{"formula": "Ti(CH3CH(CH3)O)(CH3C(CH3)O) adsorbed on Al-terminated Al3Ti(110)", "xc": "r2SCAN+rVV10//rev-vdW-DF2", "remark": "the same calculation in rev-vdW-DF2 missed its lab check; may include the slab's own magnetism; the program warned about an electronic state", "formation energy referenced to solid Ti and gas-phase CH4, H2O and H2 [eV]": 1.61}
{"formula": "wurtzite GaN", "case": "oxygen–fluorine complex (O_{N}–F_{i}), charge +1, spin 1/2, about C1 symmetry, nucleus: N with 3 Ga at 1.89 to 1.95 Å, with the most spin", "xc": "DFT-HSE06", "remark": "this charge is never the stable one", "Np↑ − Np↓ in the atom's PAW sphere [electrons]": 0.544}
{"formula": "amorphous In-Zn-O with In:Zn = 5:1", "case": "In atom (bonded to 5 O at 2.08 to 2.25 Å), quenched sample no. 1, free of defects", "xc": "r2SCAN with semicore states", "remark": "such values missed their lab check, which had only other elements; a learned potential made the glass; the sign means little, as η is near 1", "¹¹⁵In NMR quadrupolar coupling parameter C_Q [MHz]": 146}
{"formula": "the gas-phase reaction HfCpCl3 + cyclo[OSiH2OSiH2OSiH2OSiH2] → Hf(OSiH2OSiH2OSiH2OSiH2(cyclo[CHCHCHCHCH]))Cl3", "case": "second reactant: a molecular model of a siloxane ring of four Si; surface modeled: silica", "xc": "ωB97M-V//ωB97X-D3(BJ)", "remark": "another of the model's groups binds in the highest saddle, which may lie too low", "Eckart transmission coefficient for the highest-energy transition state at 100 °C": 1, "Eckart transmission coefficient for the highest-energy transition state at 200 °C": 1, "Eckart transmission coefficient for the highest-energy transition state at 300 °C": 1, "Eckart transmission coefficient for the highest-energy transition state at 400 °C": 1}